Simulation summary

Task: estimate the r2SCAN shifted to the HSE06 gap+SOC result for Tl3Bi2ScTe6 [C2/m].
Answer: refractive index at 589 nm (at 29° from a) 4.10, refractive index at 589 nm (along b) 4.51 and refractive index at 589 nm (at 47° from c) 4.59

Task: estimate the r²SCAN result for Sc2PdGa [Fm-3m].
Answer: nearest neighbours (Sc–Ga) 2.88 Å and nearest neighbours (Sc–Pd) 2.88 Å

Task: estimate the r2SCAN+rVV10 result for Rb$_{2}$NaAsBr$_{6}$ [P2$_{1}$/c].
Answer: formation energy -1.4 eV/atom

Task: estimate the r²SCAN result for NiCu$_{2}$Zn [C2/m].
Answer: interband ε2 (0.5 eV) 48, interband ε2 (0.75 eV) 27, interband ε2 (1 eV) 25, interband ε2 (1.25 eV) 22, interband ε2 (1.5 eV) 18 and interband ε2 (2 eV) 15

Q: What does r2SCAN+U give for TlIn$_{2}$NpBr$_{6}$ [R3]?
A: The field gradient Vzz (Tl) is 4.67 ×10²¹ V/m² and the field gradient's asymmetry (Tl) is 0.00.

Q: What does r²SCAN give for Na$_{6}$IrO$_{6}$(O$_{2}$) [P-1]?
A: The volume is 12 Å³/atom.

Task: estimate the r²SCAN result for one-dimensional long-period superstructure PdCu$_{3}$ [P4/mmm].
Answer: absorption of a small sphere in water (400 to 700 nm) 21 μm²/μm³ and absorption of a small sphere in water (700 to 1350 nm) 4.3 μm²/μm³

Q: What does r2SCAN+U give for HgCoV$_{2}$O$_{7}$ [C2]?
A: The mean electron effective mass is 1.40 m_e.

Task: estimate the r²SCAN result for MgPd$_{4}$Sn$_{2}$ [R-3m].
Answer: states at the Fermi level 0.43 per eV per atom

Task: estimate the r²SCAN result for TiTa$_{2}$V$_{2}$B$_{6}$ [Cmmm].
Answer: elastic constant (C11) 632 GPa, elastic constant (C12) 100 GPa, elastic constant (C13) 147 GPa, elastic constant (C22) 623 GPa, elastic constant (C23) 155 GPa and elastic constant (C33) 502 GPa

Task: estimate the r²SCAN result for RhSn$_{2}$ [Cmce].
Answer: field gradient Vzz (Rh) -0.82 ×10²¹ V/m² and field gradient's asymmetry (Rh) 0.20

Task: estimate the r²SCAN result for Li$_{2}$CaSiS$_{4}$ [I-42m].
Answer: electrons per atom (filled shells, Si 3p) 2.2, electrons per atom (filled shells, S 3p) 5.0 and band centre from the valence band top (filled shells, S 3p) -2.22 eV

Q: What does r²SCAN give for V$_{5}$S$_{4}$ [I4/m]?
A: The resistivity times mean free path along worst axis is 94.2 ×10⁻¹⁶ Ω m².

Q: What does HSE06 give for NaCa$_{2}$MnBr$_{8}$ [P2/m]?
A: The sizes of the largest moments within atomic spheres (Mn) is 4.01 μB.

Q: What does r²SCAN give for Rh$_{2}$InSi [Cmcm]?
A: The reflectance (450 nm) is 37 %, the reflectance (550 nm) is 43 %, the reflectance (633 nm) is 47 % and the reflectance (650 nm) is 48 %.

Q: What does r²SCAN give for LaPdCd [P-62m]?
A: The electrons per atom (filled shells, Cd 4d) is 9.9 and the band centre from the Fermi level (filled shells, Cd 4d) is -8.98 eV.

Task: estimate the r²SCAN result for Ca$_{2}$Pt$_{2}$In$_{3}$Ge [Cm].
Answer: interband ε2 (0.5 eV) 46, interband ε2 (0.75 eV) 35, interband ε2 (1 eV) 32, interband ε2 (1.25 eV) 22, interband ε2 (1.5 eV) 21 and interband ε2 (2 eV) 16

Q: What does r²SCAN give for Ta3RhAl2C [Fd-3m]?
A: The shear modulus is 159 GPa, the Young's modulus is 389 GPa, the Poisson ratio is 0.22, the density is 11.9 g/cm³, the hydrostatic bulk modulus is 234 GPa and the universal anisotropy index is 0.00.

Q: What does r²SCAN give for Y2MnCoSi2C [Cm]?
A: The elastic constant (C11) is 228 GPa, the elastic constant (C12) is 54.6 GPa, the elastic constant (C13) is 41.7 GPa, the elastic constant (C22) is 232 GPa, the elastic constant (C23) is 91.5 GPa and the elastic constant (C33) is 195 GPa.

Task: estimate the r²SCAN result for PtCu$_{4}$Au [Pmmm].
Answer: resistivity times mean free path along worst axis 11.9 ×10⁻¹⁶ Ω m²

Q: What does r²SCAN give for BaNiSe$_{2}$ [P4/nmm]?
A: The bulk over shear modulus is 1.94, the longitudinal sound speed is 3.56 km/s, the transverse sound speed is 1.97 km/s, the mean sound speed is 2.19 km/s, the Debye temperature is 223 K and the minimum lattice thermal conductivity is 0.49 W/(m K).

Q: What does r²SCAN give for CuTiF6 [P-1]?
A: The nearest neighbours (Ti–F) is 1.83 Å and the nearest neighbours (Cu–F) is 1.92 Å.

Q: What does r2SCAN+rVV10 shifted to the HSE06 gap give for Mn(SCN)$_{2}$·4H$_{2}$O [P2$_{1}$/c]?
A: The refractive index at long wavelengths is 1.66, the electronic permittivity is 2.76, the refractive index at 589 nm is 1.69, the birefringence at long wavelengths is 0.268, the birefringence at 589 nm is 0.290 and the Abbe number is 38.

Q: What does r²SCAN give for Gd2Te4SO14 [P-1]?
A: The bulk modulus is 50 GPa.

Q: What does r²SCAN give for MgHf$_{2}$N$_{3}$ [Pnma]?
A: The field gradient Vzz (Mg) is -0.32 ×10²¹ V/m², the field gradient's asymmetry (Mg) is 0.70, the quadrupole coupling size (Mg) is 1.54 MHz and the highest NQR line (Mg) is 0.430 MHz.

Task: estimate the r²SCAN result for LaInS3 [Pnma].
Answer: nearest neighbours (In–S) 2.50 Å and nearest neighbours (La–S) 2.98 Å

Task: estimate the r²SCAN result for LaZn$_{3}$ [Cmcm].
Answer: formation energy -0.4 eV/atom

Task: estimate the HSE06 result for Pb2CuPaS5 [Cmc21].
Answer: theoretical least direct gap 1.98 eV, theoretical band gap with spin-orbit coupling 1.44 eV and theoretical least direct gap with spin-orbit coupling 1.67 eV

Task: estimate the r²SCAN result for Pd$_{3}$Cu [I4/mmm].
Answer: bulk modulus 178 GPa

Q: What does r²SCAN give for Sr$_{2}$InTaO$_{6}$ [C2/m]?
A: The electrons per atom (filled shells, O 2p) is 5.1 and the band centre from the valence band top (filled shells, O 2p) is -1.69 eV.

Task: estimate the r²SCAN result for Mg3Mo2Al18 [Fd-3m].
Answer: unscreened plasma energy of free electrons 2.00 eV, lowest plasmon 16.62 eV, plasmonic quality −ε1/ε2 at 633 nm 0.14, sunlight absorbed by an opaque piece 33 %, daylight through a 10 nm film 11 % and mean interband ε2 from 800 to 2500 nm 64

Q: What does r²SCAN give for caesium magnesium phosphate [Pnma]?
A: The hole mass (along c) is 2.1 m_e, the hole mass (along b) is 2.1 m_e and the hole mass (along a) is 25 m_e.